r2SCAN run on TaVNb2Se10 (space group Pm) (remark: doubtful: it includes the strain energy of another functional's geometry) finished: mixing energy relative to TaNbSe5 and VNbSe5 in the P2/m structure = 0.033 meV per atom